Formula  Space group  System  Functional  Remark  Result
unsupported 8-cation-layer Hf0.5Zr0.5O2 (110) slab cleaved from the monoclinic P21/c phase  -  Hf and Zr in alternate planes, with 1 × (O replaced by 2 F) on each face per 38 Å² cell  r2SCAN+rVV10  the same calculation in HSE06 missed its lab check; the k-mesh can miss a band edge  ionization energy (IE) from the bulk VBM to the higher of the two faces' vacuum levels 8.42 eV; bulk-referenced ionization potential on the side with the lower vacuum level 8.37 eV
reaction Mo((CH3)3CN)2(N(CH3)2)2* → Mo((CH3)3CN)2(CH3NCH2)(N(CH3)2)* + H* on Mo(111)  -  -  rev-vdW-DF2  -  r(C···H) of the scissile bond in the transition structure 1.47 Å; ν‡ (magnitude of the imaginary frequency, fixed slab) 791 1/cm; q_Bader(ads) at the TS -2.13 e; zero-point energy correction to the forward activation energy -0.12 eV
Ti adatom on the S side of free-standing monolayer Janus 2H-MoSSe  -  -  HSE06 hybrid DFT  -  maximum stable defect charge q_max 2 e; lower end of the range of stable charges 0.00 e
freestanding (110)-oriented tetragonal ZrO2 (P42/nmc) thin film with a thickness of 6 cation layers  -  indexed on a 3.6 × 3.6 × 5.2 Å cell, at +1.5% biaxial strain, bare, held to its symmetry  LDA on r2SCAN+rVV10 geometries  not checked against measurements  bulk energy change from the unstrained monoclinic (P21/c) phase to the parent crystal at the slab's strain 105.5 meV per cation
InGaZnO4  P2/m  Al on Ga's site, Ga and Zn ordered in rows, charge 0, atom: O with 1 Al at 1.80 Å, 2 Zn at 1.98 Å and 1 Ga at 2.18 Å, 1.8 Å from the defect  PBEsol ΔSCF on r2SCAN geometries  such values missed their lab check  ΔE_B(O 1s) relative to the same site in the perfect lattice -0.09 eV; O 1s binding energy minus its site-averaged value in the defect-free lattice 0.00 eV
amorphous In-Ga-Zn-O (In:Ga:Zn = 1:3:2)  -  Ga atom (bonded to 4 O; 3.93 Å from the defect) at an O vacancy holding one H (charge -1; as H on metal; the missing O was bonded to 3 Ga; nearest metals Ga at 1.6 Å, Ga at 1.8 Å, Ga at 2.1 Å, Ga at 3.4 Å and Ga at 3.6 Å)  r2SCAN meta-GGA  not checked against measurements; a learned potential made the glass; metals trap two of the electrons, and in HSE06 such forms are almost never as stable as charge +1; without the cell's charged background, about 0.2 eV higher per unit of positive charge; with the core hole its sign may differ  Ga 1s XPS binding energy shift (initial-state approximation) referenced to the mean of all Ga sites in the defect-free film -0.09 eV; defect-induced initial-state shift in the Ga 1s binding energy of the same atom -0.07 eV
unmodified α-Al2O3(0001) surface  -  ligand transfer O* + SiF4 → O-SiF3* + F*, which hands F to a top Al atom (originally bonded to 3 O), 1.37 nm² cell  r2SCAN+rVV10  -  d(F–Al) of the new bond in the product 1.66 Å; d(Si–O) of the new bond in the product 1.78 Å
amorphous In-Ga-Zn-O (In:Ga:Zn = 5:1:3)  -  O atom (bonded to 3 In and 1 Zn; 3.94 Å from the defect) at an O vacancy holding one H (charge +1; as H on metal; the missing O was bonded to 3 In and 1 Zn; nearest metals In at 2.0 Å, In at 2.2 Å, Zn at 2.2 Å, In at 2.7 Å and In at 3.5 Å)  r2SCAN meta-GGA  not checked against measurements; a learned potential made the glass; without the cell's charged background, about 0.2 eV higher per unit of positive charge; with the core hole its sign may differ  O 1s XPS binding energy shift (initial-state approximation) referenced to the mean of all O sites in the defect-free film 0.28 eV; defect-induced initial-state shift in the O 1s binding energy of the same atom 0.01 eV